Calculated properties

- Mg3 O4 V1 (P2/c), under biaxial strain of -3.6% in the (100) plane, other dimensions fixed: DFT-PBEsol computed band gap 1.6 eV
- normal spinel zinc orthostannate, lattice parameters set to Zn<sub>2</sub>PbO<sub>4</sub> values: DFT-PBEsol softest optical mode frequency at q = 0 (negative if unstable) 100.5 cm^-1
- Ag6 Al1 Cd1 (P-6m2): r2SCAN+D3(BJ) computed band gap 0.0 eV
- Cl2 Cs1 (I4/mmm), -0.5% uniaxial strain parallel to [100]: DFT (r2SCAN) V/N 39 A^3/atom